Calculated properties

Crystal & Space group & Functional & Result \\
\hline
SrCaSiO4 & P21/m & r²SCAN & electron DOS mass m$_{de}$ 0.52 m_0; conduction-band effective DOS at 300 K 9.3e+18 per cm³; energy of the next conduction band above the lowest one 1.30 eV; m$_h$ 3.4 m_0; hole DOS mass m$_{dh}$ 5.4 m_0; N$_V$ (300 K) 3.1e+20 per cm³ \\
C10H5ClO3 & P-1 & r2SCAN+rVV10 & formation energy from the elements -0.23 eV atom⁻¹ \\
CrGeNbO$_6$ & P4$_2$nm & r2SCAN+U & electron DOS mass m$_{de}$ 3.4 m_0; conduction-band effective DOS at 300 K 1.6e+20 per cm³; energy offset of the next same-spin conduction band 0.39 eV; m$_h$ 3.4 m_0; hole DOS mass m$_{dh}$ 4.5 m_0; N$_V$ (300 K) 2.4e+20 per cm³ \\
Ba$_3$MnTi$_2$O$_9$ & P$\bar{3}$m1 & r2SCAN+U & electron DOS mass m$_{de}$ 2.4 m_0; conduction-band effective DOS at 300 K 9.5e+19 per cm³; energy offset of the next same-spin conduction band 0.00 eV; m$_h$ 2.1 m_0; hole DOS mass m$_{dh}$ 6.3 m_0; N$_V$ (300 K) 3.9e+20 per cm³ \\
C7H6AgN5 & P21/c, No. 14 & r2SCAN+rVV10 & mean Bader atomic volume of silver 22.8 Å^3; mean Bader atomic volume of carbon 9.8 Å^3; mean Bader atomic volume of nitrogen 12.5 Å^3; mean Bader atomic volume of hydrogen 5.3 Å^3 \\
La$_4$GeSbTe$_2$ & P2/m & r2SCAN+rVV10 & bulk modulus B 59 GPa \\
C6H15Cu6NS5 & P-1 & r2SCAN+rVV10 & electron effective mass along a direction 14° from [100] 0.50 m_0; electron effective mass at 18° from the normal to the ab plane 0.58 m_0; electron effective mass at 25° from [1$\bar{1}$$\bar{1}$] 4.0 m_0 \\
AcPaNi$_2$Si$_2$ & P$\bar{3}$m1 & r²SCAN & volume-specific absorption cross-section σ$_{abs}$/V of a small sphere in H₂O (400–700 nm) 16 μm²/μm³; volume-specific absorption cross-section σ$_{abs}$/V of a small sphere in H₂O (700–1350 nm) 5.0 μm²/μm³ \\
Ba2RhPtIn4 & Amm2 & r²SCAN & nearest-neighbour Rh–In distance 2.79 Å; nearest-neighbour Pt–In distance 2.81 Å; nearest-neighbour Ba–Rh distance 3.06 Å; nearest-neighbour Ba–Pt distance 3.16 Å \\
ZrNb$_6$Cl$_{18}$ & R$\bar{3}$ & r2SCAN+rVV10 shifted to the HSE06 gap & refractive index in the long-wavelength limit 2.56; optical dielectric constant 6.55; real part of the complex refractive index at 589 nm 2.05; static electronic birefringence 0.002; Δn at 589 nm 0.036; direct-transition absorption onset at α = 1 × 10⁴ cm⁻¹ 1.36 eV \\
PuRuAsH$_2$ & Cmcm & r²SCAN & formation energy from the elements -0.63 eV atom⁻¹ \\
Sm$_2$Co$_3$Ga$_9$ & Cmcm & r²SCAN & Ga 4p orbital occupancy per atom 2.1; E$_F$-referenced center of mass of the occupied Ga 4p partial DOS -3.58 eV \\